Simulation summary

crystal	space group	case	method	remark	result
tetragonal cobalt zinc telluride (CoZnTe2)	P-4m2	neutral Te vacancy, 32-atom supercell at +3% (001) epitaxial strain	DFT (PBEsol)	-	calculated occupied-unoccupied gap 0.000 eV
γ-InSe	R3m	-	PET-OMAD-S+D3(BJ) (machine-learned potential)	-	average volume per atom 27.3 A^3/atom
antifluorite K2Se	Fm-3m	(111)-oriented surface, d_slab = 17.2 Å	DFT (LDA)	-	average nearest-neighbour interatomic distance 3.218 Å; vertical distance between the film's topmost and bottommost nuclei 15.10 Å; minimum interatomic distance 3.207 Å
rhombohedral S4Sn3Te4Ti	R3m	neutral S vacancy (next to 2 Sn and 1 Ti), 24-site supercell, all Δμ = 0 relative to the elemental phases	PET-OMAD-S (machine-learned potential)	-	defect formation energy 1.38 eV
C54-Si2Ti	-	neutral Si vacancy, 36-atom supercell at +2.4% (001) epitaxial strain	DFT (r2SCAN)	-	electronic DOS in a window of about ±0.4 eV centered on the Fermi energy 0.419 states/eV per atom
tetragonal BaO12PbSn4Sr2	I4/mmm	-	DFT (r2SCAN)	-	calculated density 7.213 g/cm3; average nearest-neighbour interatomic distance 2.204 Å; a 5.781 Å; c lattice constant 16.35 Å; average nearest-neighbor distance around Ba (CN = 12) 2.916 Å; average nearest-neighbor distance around Pb (CN = 12) 2.906 Å
tetragonal BaGeLi2S4	I-42m	(100)-oriented surface, d_slab = 6.7 Å	DFT (PBE)	-	EA 3.48 eV
Hf3ZrTi2N6	P-1	neutral Ti-on-Hf antisite (site 1 of 2), 24-atom cell, from the pure elements	DFT (r2SCAN)	doubtful	defect formation energy 0.03 eV